Calculated properties

Crystal & Symmetry & Theory & Result \\
\hline
Ag$_{5}$Se & Cmmm & DFT-r2SCAN & interband part of Im ε(ω) at a photon energy of 0.5 eV 14; interband part of Im ε(ω) at a photon energy of 0.75 eV 15; interband part of Im ε(ω) at a photon energy of 1 eV 12; interband part of Im ε(ω) at a photon energy of 1.25 eV 15; interband part of Im ε(ω) at a photon energy of 1.5 eV 18; interband part of Im ε(ω) at a photon energy of 2 eV 18 \\
NiPd$_{2}$As$_{2}$ & Ibam & DFT-r2SCAN & interband part of Im ε(ω) at a photon energy of 0.5 eV 44; interband part of Im ε(ω) at a photon energy of 0.75 eV 42; interband part of Im ε(ω) at a photon energy of 1 eV 37; interband part of Im ε(ω) at a photon energy of 1.25 eV 35; interband part of Im ε(ω) at a photon energy of 1.5 eV 31; interband part of Im ε(ω) at a photon energy of 2 eV 23 \\
Y$_{2}$PdSn & P2$_{1}$/m & DFT-r2SCAN & interband part of Im ε(ω) at a photon energy of 0.5 eV 34; interband part of Im ε(ω) at a photon energy of 0.75 eV 28; interband part of Im ε(ω) at a photon energy of 1 eV 36; interband part of Im ε(ω) at a photon energy of 1.25 eV 28; interband part of Im ε(ω) at a photon energy of 1.5 eV 24; interband part of Im ε(ω) at a photon energy of 2 eV 17 \\
V$_{5}$Cr$_{4}$Pd & P4/mmm & DFT-r2SCAN & interband part of Im ε(ω) at a photon energy of 3 eV 28; interband part of Im ε(ω) at a photon energy of 5 eV 9.4 \\
BaMnRuAs$_{2}$ & I$\bar{4}$m2 & DFT-r2SCAN & interband part of Im ε(ω) at a photon energy of 3 eV 9.5; interband part of Im ε(ω) at a photon energy of 5 eV 7.6 \\
La4RhIrTe2 & P2/m & r2SCAN+rVV10 & interband part of Im ε(ω) at a photon energy of 0.5 eV 3.1; interband part of Im ε(ω) at a photon energy of 0.75 eV 5.0; interband part of Im ε(ω) at a photon energy of 1 eV 6.8; interband part of Im ε(ω) at a photon energy of 1.25 eV 6.6; interband part of Im ε(ω) at a photon energy of 1.5 eV 8.4; interband part of Im ε(ω) at a photon energy of 2 eV 8.4 \\
HfNbPt$_{4}$ & C2/m & DFT-r2SCAN & interband part of Im ε(ω) at a photon energy of 3 eV 25; interband part of Im ε(ω) at a photon energy of 5 eV 13 \\
Y$_{2}$Pt$_{3}$AuSi$_{4}$ & P$\bar{4}$m2 & DFT-r2SCAN & interband part of Im ε(ω) at a photon energy of 0.5 eV 36; interband part of Im ε(ω) at a photon energy of 0.75 eV 25; interband part of Im ε(ω) at a photon energy of 1 eV 18; interband part of Im ε(ω) at a photon energy of 1.25 eV 19; interband part of Im ε(ω) at a photon energy of 1.5 eV 18; interband part of Im ε(ω) at a photon energy of 2 eV 10 \\
Nb$_{3}$PdC & Cmcm & DFT-r2SCAN & interband part of Im ε(ω) at a photon energy of 0.5 eV 78; interband part of Im ε(ω) at a photon energy of 0.75 eV 64; interband part of Im ε(ω) at a photon energy of 1 eV 47; interband part of Im ε(ω) at a photon energy of 1.25 eV 41; interband part of Im ε(ω) at a photon energy of 1.5 eV 30; interband part of Im ε(ω) at a photon energy of 2 eV 26 \\
TlCu3S3 & Pm-3n & DFT-r2SCAN & interband part of Im ε(ω) at a photon energy of 0.5 eV 31; interband part of Im ε(ω) at a photon energy of 0.75 eV 20; interband part of Im ε(ω) at a photon energy of 1 eV 12; interband part of Im ε(ω) at a photon energy of 1.25 eV 7.1; interband part of Im ε(ω) at a photon energy of 1.5 eV 3.5; interband part of Im ε(ω) at a photon energy of 2 eV 1.3 \\
Zr$_{2}$NiC & Cmcm & DFT-r2SCAN & interband part of Im ε(ω) at a photon energy of 0.5 eV 36; interband part of Im ε(ω) at a photon energy of 0.75 eV 25; interband part of Im ε(ω) at a photon energy of 1 eV 18; interband part of Im ε(ω) at a photon energy of 1.25 eV 18; interband part of Im ε(ω) at a photon energy of 1.5 eV 17; interband part of Im ε(ω) at a photon energy of 2 eV 20 \\
LuNiZn$_{4}$ & P$\bar{6}$m2 & DFT-r2SCAN & interband part of Im ε(ω) at a photon energy of 3 eV 12; interband part of Im ε(ω) at a photon energy of 5 eV 9.2 \\
CaAu2Si2 & I4/mmm & DFT-r2SCAN & interband part of Im ε(ω) at a photon energy of 0.5 eV 14; interband part of Im ε(ω) at a photon energy of 0.75 eV 21; interband part of Im ε(ω) at a photon energy of 1 eV 20; interband part of Im ε(ω) at a photon energy of 1.25 eV 12; interband part of Im ε(ω) at a photon energy of 1.5 eV 12; interband part of Im ε(ω) at a photon energy of 2 eV 9.0 \\
La$_{2}$Ge$_{2}$Bi & Cmmm & r2SCAN+rVV10 & interband part of Im ε(ω) at a photon energy of 0.5 eV 24; interband part of Im ε(ω) at a photon energy of 0.75 eV 30; interband part of Im ε(ω) at a photon energy of 1 eV 27; interband part of Im ε(ω) at a photon energy of 1.25 eV 27; interband part of Im ε(ω) at a photon energy of 1.5 eV 23; interband part of Im ε(ω) at a photon energy of 2 eV 21 \\
MgTi$_{3}$Ni$_{4}$ & R$\bar{3}$m & DFT-r2SCAN & interband part of Im ε(ω) at a photon energy of 0.5 eV 98; interband part of Im ε(ω) at a photon energy of 0.75 eV 45; interband part of Im ε(ω) at a photon energy of 1 eV 25; interband part of Im ε(ω) at a photon energy of 1.25 eV 18; interband part of Im ε(ω) at a photon energy of 1.5 eV 14; interband part of Im ε(ω) at a photon energy of 2 eV 13 \\
MgTaCoIr & F$\bar{4}$3m & DFT-r2SCAN & interband part of Im ε(ω) at a photon energy of 3 eV 21; interband part of Im ε(ω) at a photon energy of 5 eV 9.7 \\
Y$_{2}$IrCu$_{3}$Ga$_{4}$ & P$\bar{4}$m2 & DFT-r2SCAN & interband part of Im ε(ω) at a photon energy of 3 eV 9.3; interband part of Im ε(ω) at a photon energy of 5 eV 8.9 \\
La$_{2}$Pt$_{6}$InB & R$\bar{3}$m & DFT-r2SCAN & interband part of Im ε(ω) at a photon energy of 0.5 eV 51; interband part of Im ε(ω) at a photon energy of 0.75 eV 46; interband part of Im ε(ω) at a photon energy of 1 eV 50; interband part of Im ε(ω) at a photon energy of 1.25 eV 36; interband part of Im ε(ω) at a photon energy of 1.5 eV 27; interband part of Im ε(ω) at a photon energy of 2 eV 19 \\
Cu3Si & I4/mmm & DFT-r2SCAN & interband part of Im ε(ω) at a photon energy of 3 eV 7.7; interband part of Im ε(ω) at a photon energy of 5 eV 9.1 \\
MoGaAl & P1 & DFT-r2SCAN & interband part of Im ε(ω) at a photon energy of 0.5 eV 52; interband part of Im ε(ω) at a photon energy of 0.75 eV 36; interband part of Im ε(ω) at a photon energy of 1 eV 25; interband part of Im ε(ω) at a photon energy of 1.25 eV 24; interband part of Im ε(ω) at a photon energy of 1.5 eV 21; interband part of Im ε(ω) at a photon energy of 2 eV 23 \\
BaNiSi & P4/nmm & r2SCAN+rVV10 & interband part of Im ε(ω) at a photon energy of 3 eV 5.8; interband part of Im ε(ω) at a photon energy of 5 eV 6.0 \\
Ca2IrAl3 & P63/mmc & DFT-r2SCAN & interband part of Im ε(ω) at a photon energy of 0.5 eV 46; interband part of Im ε(ω) at a photon energy of 0.75 eV 24; interband part of Im ε(ω) at a photon energy of 1 eV 20; interband part of Im ε(ω) at a photon energy of 1.25 eV 21; interband part of Im ε(ω) at a photon energy of 1.5 eV 20; interband part of Im ε(ω) at a photon energy of 2 eV 21 \\
CaCuAu$_{4}$Ga$_{2}$ & R$\bar{3}$m & DFT-r2SCAN & interband part of Im ε(ω) at a photon energy of 3 eV 7.6; interband part of Im ε(ω) at a photon energy of 5 eV 5.3 \\
CaGaF$_{6}$ & Fm$\bar{3}$m & DFT-r2SCAN & interband part of Im ε(ω) at a photon energy of 0.5 eV 6.3; interband part of Im ε(ω) at a photon energy of 0.75 eV 0.82; interband part of Im ε(ω) at a photon energy of 1 eV 0.14; interband part of Im ε(ω) at a photon energy of 1.25 eV 0.05; interband part of Im ε(ω) at a photon energy of 1.5 eV 0.01; interband part of Im ε(ω) at a photon energy of 2 eV 0.00 \\